Calculated properties

| formula | space group | theory | calculated smallest direct gap [eV] | bandgap calculated with spin–orbit coupling (SOC) [eV] |
|---|---|---|---|---|
| Li2GeSeS2 | Cmc2_1 | HSE06 | 3.49 | 3.19 |